{"compound": "Li2ZnCdAs2", "space_group": "P-4m2", "method": "WC", "remark": "doubtful: it includes the strain energy of another functional's geometry", "excess enthalpy over a mechanical mixture of F-43m LiCdAs and F-43m LiZnAs [meV per atom]": 7.516}